Calculated properties

When the reaction Co(acac)3* → Co(acac)2* + acac* on Co/Si-terminated CoSi(100) precovered with 14.1 Si per nm² (1.56 nm² cell, acac: acetylacetonate) is calculated with harmonic transition-state theory on optB88-vdW//rev-vdW-DF2 (remark: the same calculation in rev-vdW-DF2 missed its lab check on clean surfaces' barriers; the surface itself rearranges; may be too fast, as any rise to the separated fragments isn't counted), the log10 of the forward rate constant in s⁻¹ (200 °C) is 13.0, the log10 of the forward rate constant in s⁻¹ (300 °C) is 13.1 and the log10 of the forward rate constant in s⁻¹ (400 °C) is 13.1.
When I elimination from adsorbed SiI2OCH3 to adsorbed SiIOCH3 on Si-terminated ZrSi2(021) (lattice axes c < a < b) is calculated with harmonic transition-state theory on rev-vdW-DF2 (remark: this method missed its lab check on barriers), the log10 of the forward rate constant in s⁻¹ (200 °C) is 11.1, the log10 of the forward rate constant in s⁻¹ (300 °C) is 11.4, the log10 of the forward rate constant in s⁻¹ (400 °C) is 11.7 and the log10 of the backward rate constant in s⁻¹ (300 °C, per site at unit coverages) is 4.9.
When the reaction Ru(tmm)(CO)3* → Ru(CO)3* + tmm* on Ru(10-15) precovered with 8.9 CO per nm² (1.69 nm² cell, tmm: trimethylenemethane) is calculated with harmonic transition-state theory on rev-vdW-DF2 (remark: this method missed its lab check on clean surfaces' barriers; an adsorbed state may be short-lived; the saddle has no imaginary mode on a rigid slab; may be too fast, as any rise to the separated fragments isn't counted), the log10 of the forward rate constant in s⁻¹ (200 °C) is 5.5, the log10 of the forward rate constant in s⁻¹ (300 °C) is 6.9 and the log10 of the forward rate constant in s⁻¹ (400 °C) is 7.8.
When the reaction AlH2Cl* → AlH2* + Cl* on Al-terminated NiAl(100) is calculated with harmonic transition-state theory on rev-vdW-DF2 (remark: this method missed its lab check on barriers; an earlier saddle may be higher), the log10 of the forward rate constant in s⁻¹ (200 °C) is 10.2, the log10 of the forward rate constant in s⁻¹ (300 °C) is 10.5, the log10 of the forward rate constant in s⁻¹ (400 °C) is 10.7, the log10 of the backward rate constant in s⁻¹ (300 °C, per site at unit coverages) is 8.6 and the log10 of the reaction probability per collision from the gas (300 °C) is 0.0.
We ran harmonic transition-state theory on rev-vdW-DF2 on the reaction Rh(CH2CHCHCH2)(Cp)* + O* → Rh(CH2CHCHCH)(Cp)* + OH* on Rh(111) (remark: this method missed its lab check on barriers; an adsorbate's ring lies on the surface, and has nearly left its metal) and found that its log10 of the forward rate constant in s⁻¹ (200 °C, per site at unit coverages) is -1.6, its log10 of the forward rate constant in s⁻¹ (300 °C, per site at unit coverages) is 0.9 and its log10 of the forward rate constant in s⁻¹ (400 °C, per site at unit coverages) is 2.6.
We ran harmonic transition-state theory on RPBE//rev-vdW-DF2 on the reaction CHCCCHCO* → CHCCCHC* + O* on Ir(100) and found that its log10 of the forward rate constant in s⁻¹ (200 °C) is -0.3, its log10 of the forward rate constant in s⁻¹ (300 °C) is 1.9, its log10 of the forward rate constant in s⁻¹ (400 °C) is 3.4 and its log10 of the backward rate constant in s⁻¹ (300 °C, per site at unit coverages) is 6.9.
We ran harmonic transition-state theory on r2SCAN+rVV10//rev-vdW-DF2 on (CH3)3CN ligand loss, Mo((CH3)3CN)2(N(CH3)2)2(ads) → Mo((CH3)3CN)(N(CH3)2)2(ads) + (CH3)3CN(ads), on Mo(321) with 5.4 Si atoms/nm² preadsorbed (in-plane cell area 1.67 nm²) (remark: the same calculation in rev-vdW-DF2 missed its lab check on clean surfaces' barriers; may be too fast, as any rise to the separated fragments isn't counted) and found that its log10 of the forward rate constant in s⁻¹ (200 °C) is 4.3, its log10 of the forward rate constant in s⁻¹ (300 °C) is 5.9, its log10 of the forward rate constant in s⁻¹ (400 °C) is 7.1 and its log10 of the reaction probability per collision from the gas (300 °C) is 0.0.
We ran harmonic transition-state theory on RPBE//rev-vdW-DF2 on the reaction Ni(CH2CHCH2)(Cp)* → Ni(CH2CHCH2)* + (Cp)* on Si-terminated NiSi2(111) precovered with 5.2 I per nm² (1.15 nm² cell) (remark: DFT didn't follow the whole path; may be too fast, as any rise to the separated fragments isn't counted; the reactant is unbound in this method, so this means little) and found that its log10 of the forward rate constant in s⁻¹ (200 °C) is -4.6, its log10 of the forward rate constant in s⁻¹ (300 °C) is -1.5 and its log10 of the forward rate constant in s⁻¹ (400 °C) is 0.6.
We ran harmonic transition-state theory on RPBE//rev-vdW-DF2 on the reaction [CH3][N]1[Si]2[N]([CH3])[C]12[CH3]* → cyclo[C(CH3)N(CH3)SiN(CH3)]* on Co(0001) (remark: an earlier saddle may be higher; further bonds break past the saddle) and found that its log10 of the forward rate constant in s⁻¹ (200 °C) is -8.2, its log10 of the forward rate constant in s⁻¹ (300 °C) is -5.2, its log10 of the forward rate constant in s⁻¹ (400 °C) is -3.0 and its log10 of the backward rate constant in s⁻¹ (300 °C) is 10.3.
When the reaction Hf(CH3O)(MeCp)2(CH3)* + H* → Hf(MeCp)2(CH3)* + CH3OH* on Si-terminated HfSi(210) (axes b < c < a) is calculated with harmonic transition-state theory on r2SCAN+rVV10//rev-vdW-DF2 (remark: the same calculation in rev-vdW-DF2 missed its lab check on barriers), the log10 of the forward rate constant in s⁻¹ (200 °C, per site at unit coverages) is -5.2, the log10 of the forward rate constant in s⁻¹ (300 °C, per site at unit coverages) is -2.0, the log10 of the forward rate constant in s⁻¹ (400 °C, per site at unit coverages) is 0.3 and the log10 of the backward rate constant in s⁻¹ (300 °C, per site at unit coverages) is 0.9.
When the reaction CpH* → (Cp)* + H* on Pt(111) is calculated with harmonic transition-state theory on optB88-vdW//rev-vdW-DF2 (remark: the same calculation in rev-vdW-DF2 missed its lab check on barriers), the log10 of the forward rate constant in s⁻¹ (200 °C) is 6.2, the log10 of the forward rate constant in s⁻¹ (300 °C) is 7.5, the log10 of the forward rate constant in s⁻¹ (400 °C) is 8.5, the log10 of the backward rate constant in s⁻¹ (300 °C, per site at unit coverages) is 5.5 and the log10 of the reaction probability per collision from the gas (300 °C) is 0.0.
We ran harmonic transition-state theory on RPBE//rev-vdW-DF2 on the elementary step *SiHF → *SiH + *F on the Ni/Si-terminated (010) facet of NiSi in the cell setting with b < a < c (remark: the barrier may be far too high, as the top wasn't joined to the reactant; no saddle, as the path falls straight to the products) and found that its log10 of the forward rate constant in s⁻¹ (200 °C) is 6.9, its log10 of the forward rate constant in s⁻¹ (300 °C) is 7.9, its log10 of the forward rate constant in s⁻¹ (400 °C) is 8.6 and its log10 of the backward rate constant in s⁻¹ (300 °C, per site at unit coverages) is 6.2.